Compound, Symmetry, Theory, Volume [Å³/atom]
NaSbSe2, C2/c, r2SCAN+rVV10, 26.4